First-principles data

Al2AsP (R-3m), biaxially strained by +1.6% in the (0001) plane
functional: PBEsol
atomic volume: 17.2 Å³ per atom

AsCl5Rb2 (I4mm)
functional: PBEsol
remark: without LO-TO splitting
maximum zone-center phonon frequency (no LO-TO splitting): 374 cm^-1